Q: What does PBEsol give for PbSWO<sub>6</sub> (P3) (remark: without LO-TO splitting)?
A: The highest zone-center phonon frequency is 968 cm-1.

Q: What does PBEsol give for Cd<sub>2</sub>GeSiBi<sub>4</sub> (I-4) (under 3 GPa pressure) (remark: without LO-TO splitting)?
A: The highest zone-center phonon frequency is 310 cm-1.

Q: What does MACE-MPA-0 (machine-learned potential) give for Ca4AsSbO (I4mm) (+0.8% biaxial strain in the (100) plane) (remark: without LO-TO splitting)?
A: The highest zone-center phonon frequency is 358 cm-1.

Task: estimate the r²SCAN result for Rh<sub>3</sub>PtGa<sub>2</sub> (P-3m1) (remark: without LO-TO splitting).
Answer: highest zone-center phonon frequency 225 cm-1